DFT results

r²SCAN+U predicts that a monoclinic VP₂O₇(10-1) slab (P2₁) (top layer O (out of 3 O), then O, P₂O, 2 O (out of 3 O) and O) has an E − E_VBM of occupied surface states of 0.38 eV and a directionally averaged tensile surface stress of -0.1 N/m.

r2SCAN gives an isolated Fe impurity in hexagonal WCo₇ (P-6m2) (remark: it replaces W; with a chemical potential of 0.0 eV for the replaced atom) a solution energy relative to the elemental solute of -0.93 eV.

r2SCAN gives an orthorhombic YCoSn(100) slab (Pnma) (top layer Y, then Co) a workfunction of 2.51 eV.

DD-RSH-CAM predicts that S on P's site in IrPTe (Pbca) has a transition level ε(+/0) measured from the VBM of 1.09 eV and a transition level ε(+/0) measured down from the CBM of 0.25 eV.

r2SCAN predicts that a vacancy–S defect pair (v_P–S_P) in zinc-blende gallium(III) phosphide (F-43m) (remark: the host may rearrange around S_P–v_P(0); S_P–v_P can rearrange into a lower defect; v_P can rearrange into a lower defect) has a pairing energy ((S_P-v_P)[0] formed from S_P[+] + v_P[-], isolated defects minus complex) of 0.60 eV.

r²SCAN+U predicts that a randomly mixed alloy of Ni₀.₃₇₅Zn₀.₆₂₅TiO₃ (R-3) has an atomic volume of 10.2 Å^3/atom.

r²SCAN+rVV10 with HSE06 band edges gives Sb at the Se position in monoclinic Sr₂Si₂Se₅ (P2₁/c) (Wyck. 4e, frac. coords 0.09 0.08 0.94, defect's lowest-energy growth limit) a defect formation energy with EF halfway between the VBM and CBM of 1.23 eV.

r2SCAN predicts that an isolated Fe impurity in cubic yttrium hexaboride (Pm-3m) (remark: it replaces Y; with a chemical potential of -3.23 eV for the replaced atom) has a solution energy relative to the elemental solute of 1.22 eV.

r²SCAN with HSE06 band edges gives Cl at the S position in orthorhombic CaY₂S₄ (Pnma) (direct coordinates 0.03 0.25 0.88, Wyckoff symbol 4c) (remark: further charges may be stable) a transition level ε(+/0) measured from the VBM of 2.43 eV and a transition level ε(+/0) measured down from the CBM of 0.03 eV.

r²SCAN+rVV10 with HSE06 band edges predicts that Y at the Cd position in orthorhombic rubidium cadmium chloride (Pnma) has an emission FWHM at room temperature for hole capture in charge state 0 of 0.63 eV.

HSE06 predicts that a (001) slab of monoclinic potassium molybdate(VI) (C2/m) (top layer 2 O, then KMo, from the bulk band edges) has a CBM depth below vacuum of 2.17 eV.

r2SCAN predicts that a (10-10) slab of hexagonal Tb₃WO₆(BO₃) (P6₃) (top layer O, then O and O) has a surface energy of 1.51 J/m^2.

r²SCAN+rVV10 gives the (20-1) surface of Cu2InGaTe2Se2 (C2) (ending in Te over CuGa, from the bulk band edges) an E_vac − E_VBM of 4.89 eV.

r2SCAN gives YAl3C3 (P63/mmc) an energy above the hull (EAH) of 0.0 meV/atom, an energy of cohesion of 5.82 eV atom⁻¹ and a calculated density of 3.91 g/cm³.

r2SCAN gives the (100) surface of α-cristobalite GeO2 (P41212) (ending in GeO over O) a surface energy of 1.09 J/m^2.

r²SCAN+rVV10 with HSE06 band edges predicts that N on S's site in MgCd2Se2S (Cmc21) (remark: further charges may be stable) has a transition level ε(0/-) measured from the VBM of 0.59 eV and a transition level ε(0/-) measured down from the CBM of 1.87 eV.